| Formula | Symmetry | System | Functional | Remark | Work function [eV] |
|---|---|---|---|---|---|
| monoclinic Ca₂InPt₂ | No. 15 | (100) surface plane, t_film = 19.3 Å | PBEsol | - | 3.32 |
| tetragonal AlMnPt₂ | No. 123 | (110) surface plane, t_film = 16.1 Å | r2SCAN | not the ground state | 4.71 |
| Ti2PBi | P63/mmc | (11-20) surface, 7.3 Å film | HSE06 | - | 4.27 |
| tetragonal Cu₄ScZr₃ | No. 123 | (110) surface plane, t_film = 9.1 Å | PBEsol | - | 3.67 |
| Mg2ScZn | I4/mmm | (100) surface, 6.8 Å film | HSE06 | - | 3.68 |
| rhombohedral GaInSSe₂ | No. 160 | free-standing 2D crystal, 3-layer-thick film | vdW-DF2 | doubtful | 4.85 |
| trigonal CoIr | No. 164 | (101̄0) surface plane, t_film = 9.2 Å | TM | - | 5.19 |
| orthorhombic AgBiSn₂ | No. 63 | (001) surface plane, t_film = 4.3 Å | LDA | - | 4.66 |
| rhombohedral Au₆CuSn₁₂ | No. 148 | (101̄1) surface plane, t_film = 7.7 Å | TM | - | 4.19 |
| rhombohedral NaS₂Zr | No. 166 | (112̄0) surface plane, t_film = 9.1 Å | r2SCAN | - | 3.11 |
| Y4SnC2Bi | P-6m2 | (11-20) surface, 5.4 Å film | r2SCAN+D3(BJ)-ATM | - | 2.74 |
| Zr2O | P42/mnm | (001) surface, 6.5 Å film | PBEsol | - | 3.28 |
| ZrAuGa | Pnma | (001) surface, 11.8 Å film | HISS | - | 4.11 |
| ScAu2AgGa2 | P-3m1 | (11-20) surface, 8.9 Å film | HSE06 | - | 4.38 |
| orthorhombic NiRu₄ | No. 71 | (010) surface plane, t_film = 3.7 Å | PBEsol | - | 4.99 |
| orthorhombic Ta₅W | No. 65 | (100) surface plane, t_film = 13.8 Å | r2SCAN+SOC | - | 4.84 |
| La₃PtTe₂ | - | slab model of the (100) surface, roughly 9 angstroms thick, using the ordered phase's crystallographic axes | r2SCAN | - | 2.97 |
| cubic AgAlLaY | No. 216 | (110) surface plane, t_film = 10.4 Å | HSE06 | - | 3.20 |
| tetragonal Co₂SnZr₂ | No. 127 | (100) surface plane, t_film = 3.5 Å | r2SCAN | - | 3.41 |
| tetragonal Mg₄MnPd₅ | No. 123 | (110) surface plane, t_film = 6.4 Å | r2SCAN | not the ground state | 4.10 |
| Nb₂Se | - | free-standing 2D crystal | PBEsol | - | 4.00 |
| Sc5NiAg4 | - | (110) film, about 9 Å thick (on the ordered crystal's own axes), with Cu for the outermost Ag | PBEsol | - | 3.38 |
| orthorhombic Ge₂IrNi | No. 26 | (110) surface plane, t_film = 9.1 Å | TASK | - | 4.42 |
| Ca3RhGa3Ge2 | P-62m | (10-10) surface, 17.8 Å film | HSE06 | - | 2.95 |
| monoclinic C₃Hf₂Mo₂ | No. 12 | (001) surface plane, t_film = 10.4 Å | HSE06 | - | 3.91 |
| hexagonal FePt₅ | No. 189 | (101̄0) surface plane, t_film = 8.2 Å | HSE03 | - | 5.11 |
| cubic CoNiZnZr | No. 216 | (110) surface plane, t_film = 4.2 Å | PBEsol | - | 3.82 |
| cubic AuCu | No. 221 | (110) surface plane, t_film = 6.5 Å | PBEsol | doubtful | 5.06 |
| NbRhPtCu | I-4m2 | (100) surface, 3.9 Å film | HSE06 | - | 4.99 |
| trigonal Al₂CuRu₃ | No. 164 | (101̄0) surface plane, t_film = 10.9 Å | rev-vdW-DF2 | - | 4.88 |
| FeCo3Pd2 | P3m1 | (11-20) surface, 5.2 Å film | HSE06 | doubtful | 4.22 |
| InPd | - | slab model of the (001) surface, thickness: approx. 10 Å | GAM | - | 4.15 |